Computed values

With PBE, we obtain for BaCaTe2 [R-3m] a crystal density of 4.72 g cm⁻³, an energy above the convex hull of competing phases of 23 meV atom⁻¹ and a cohesive energy of 3.87 eV atom⁻¹.